Computed values

ZrNb3Fe8 in P-3m1, No. 164 by r²SCAN+DMFT at 600 K with a fixed double counting → relative DMFT spectral weight of the magnetic ions at the poorer gap edge (taken as 0 for no gap or a gap set by a wide band) 0.00 %
Mo2Si2O7 in P2_1/c, No. 14 by r²SCAN+DMFT at 600 K → relative DMFT spectral weight of the magnetic ions at the poorer gap edge (taken as 0 for no gap or a gap set by a wide band) 0.00 %
MgRh3 in Imm2, No. 44 by r²SCAN+DMFT at 600 K with a fixed double counting → relative DMFT spectral weight of the magnetic ions at the poorer gap edge (taken as 0 for no gap or a gap set by a wide band) 0.00 %
K2MnO4 in Pnma, No. 62, double counting: following, bands: pbesol, kelvin: 600 by PBEsol+DMFT at 600 K → relative DMFT spectral weight of the magnetic ions at the poorer gap edge (taken as 0 for no gap or a gap set by a wide band) 0.00 %
HfVPt6 in Fm-3m, No. 225, double counting: fixed, bands: r2scan, kelvin: 600 by r²SCAN+DMFT at 600 K with a fixed double counting → relative DMFT spectral weight of the magnetic ions at the poorer gap edge (taken as 0 for no gap or a gap set by a wide band) 0.00 %
CuSiO3 in Pmma, double counting: following, bands: r2scan, kelvin: 600 by r²SCAN+DMFT at 600 K → relative DMFT spectral weight of the magnetic ions at the poorer gap edge (taken as 0 for no gap or a gap set by a wide band) 57 %
Li2Ti3VN6 in C2/m, double counting: following, bands: pbesol, kelvin: 600 by PBEsol+DMFT at 600 K → relative DMFT spectral weight of the magnetic ions at the poorer gap edge (taken as 0 for no gap or a gap set by a wide band) 0.00 %
Mn2GeSi in P2_1, No. 4, double counting: fixed, bands: pbesol, kelvin: 600 by PBEsol+DMFT at 600 K with a fixed double counting → relative DMFT spectral weight of the magnetic ions at the poorer gap edge (taken as 0 for no gap or a gap set by a wide band) 0.00 %
Nb2MnB4 in Immm, double counting: fixed, bands: r2scan, kelvin: 600 by r²SCAN+DMFT at 600 K with a fixed double counting → relative DMFT spectral weight of the magnetic ions at the poorer gap edge (taken as 0 for no gap or a gap set by a wide band) 0.00 %
HfTaCo2 in Fm-3m, No. 225, double counting: fixed, bands: r2scan, kelvin: 600 by r²SCAN+DMFT at 600 K with a fixed double counting → relative DMFT spectral weight of the magnetic ions at the poorer gap edge (taken as 0 for no gap or a gap set by a wide band) 0.00 %
ZrFeSb in F-43m, j: 0.41, double counting: fixed, bands: r2scan, kelvin: 600 by r²SCAN+DMFT at 600 K with J = 0.41 eV and a fixed double counting → relative DMFT spectral weight of the magnetic ions at the poorer gap edge (taken as 0 for no gap or a gap set by a wide band) 0.00 %
CuFe2S4 in R3m, No. 160, double counting: fixed, kelvin: 600 by PBEsol+DMFT at 600 K with a fixed double counting → relative DMFT spectral weight of the magnetic ions at the poorer gap edge (taken as 0 for no gap or a gap set by a wide band) 0.00 %
CaVN2 in R-3m by PBEsol+DMFT at 600 K → relative DMFT spectral weight of the magnetic ions at the poorer gap edge (taken as 0 for no gap or a gap set by a wide band) 0.00 %
Hf2Zr2Mo3Mn5 in R-3m, No. 166 by PBEsol+DMFT at 600 K with a fixed double counting → relative DMFT spectral weight of the magnetic ions at the poorer gap edge (taken as 0 for no gap or a gap set by a wide band) 0.00 %
BaFeZnP2 in P4/nmm, No. 129, j: 1.0, double counting: fixed, kelvin: 600 by PBEsol+DMFT at 600 K with J = 1 eV and a fixed double counting → relative DMFT spectral weight of the magnetic ions at the poorer gap edge (taken as 0 for no gap or a gap set by a wide band) 0.00 %
V3WFe8Ga4 in Pm-3m, No. 221, double counting: fixed, bands: pbesol, kelvin: 600 by PBEsol+DMFT at 600 K with a fixed double counting → relative DMFT spectral weight of the magnetic ions at the poorer gap edge (taken as 0 for no gap or a gap set by a wide band) 0.00 %, average long-lived magnetic moment of the Fe atoms from DMFT 0.38 μ_B